Relaxed structures from a DFT study of the aqueous cleavage of the Si-N bond of Si(NH2)-NH at a corner of the cage Si4(NH)6, whose other corners bear H (a cluster model of silicon nitride) by water (helped by H3PO4); 3 further explicit waters

They can include metastable forms and fragments. Learned potentials proposed many of the starting structures.

An intermediate (22 H, 7 N, 8 O, 1 P and 4 Si atoms, singlet), relaxed in B3LYP-D4 in a continuum of water:
42
pbc="F F F"
N 0.793 1.251 1.625
Si 0.504 -0.221 0.83
N -1.006 -1.115 0.735
Si -1.443 -2.027 -0.689
N -0.013 -2.851 -1.266
Si 1.324 -1.908 -1.77
N 0.795 -0.683 -2.849
Si -0.597 0.205 -2.355
N -1.853 -0.887 -1.929
N -0.046 0.908 -0.803
N 1.837 -0.944 -0.3
O 1.912 3.085 -1.251
O 2.704 -2.896 1.427
P 1.722 -2.534 2.519
O 1.102 -1.124 2.212
O 0.395 -3.468 2.36
O 2.212 -2.597 3.932
O 0.011 4.204 0.398
O -2.302 2.794 -0.074
O -3.169 0.631 1.291
H 1.146 1.257 2.577
H 0.605 2.179 1.265
H -1.078 -1.712 1.564
H -2.526 -2.971 -0.371
H 0.206 -3.718 -0.768
H 2.476 -2.688 -2.235
H 0.881 -0.888 -3.847
H -1.017 1.237 -3.313
H -2.805 -0.516 -1.893
H -0.805 1.516 -0.453
H 2.479 -0.191 -0.582
H 2.71 2.952 -0.718
H 0.74 1.56 -0.982
H 2.396 -1.607 0.295
H 1.292 3.577 -0.66
H 0.572 -4.406 2.534
H -0.856 3.769 0.222
H -0.164 5.157 0.371
H -2.835 2.859 -0.879
H -2.694 2.05 0.456
H -2.407 0.016 1.124
H -3.197 0.744 2.253

An intermediate (22 H, 7 N, 8 O, 1 P and 4 Si atoms, singlet), relaxed in B3LYP-D4 in a continuum of water:
42
pbc="F F F"
N 0.433 -1.027 -2.616
Si 0.295 -0.49 -1.006
N 1.956 0.696 -1.369
Si 2.637 1.78 -0.083
N 2.962 0.715 1.224
Si 1.619 -0.265 1.727
N 0.344 0.894 2.091
Si -0.138 1.957 0.773
N 1.312 2.794 0.323
N -0.633 0.939 -0.542
N 1.113 -1.224 0.372
O -1.152 -1.653 -0.802
O -3.927 -1.658 3.14
P -2.861 -1.017 2.122
O -1.97 -2.097 1.55
O -2.004 -0.09 3.094
O -3.654 -0.206 1.14
O -0.563 2.683 -2.849
O 3.553 -2.299 -0.756
O -3.524 -0.793 -1.487
H -0.171 -1.749 -2.995
H -3.536 -2.243 3.81
H 1.707 1.253 -2.195
H 3.816 2.496 -0.589
H 3.884 0.274 1.228
H 1.94 -1.113 2.885
H 0.594 1.441 2.924
H -1.219 2.87 1.174
H 1.21 3.653 -0.222
H -1.637 0.751 -0.506
H 0.689 -2.108 0.66
H -0.594 2.087 -2.063
H -1.441 -1.856 0.168
H -2.018 -1.389 -1.245
H 2.674 0.036 -1.689
H 3.268 -2.821 -1.52
H 0.198 3.259 -2.681
H -4.174 -1.476 -1.712
H -1.118 0.209 2.709
H 2.714 -1.959 -0.365
H -3.678 -0.583 -0.525
H 1.093 -0.672 -3.299
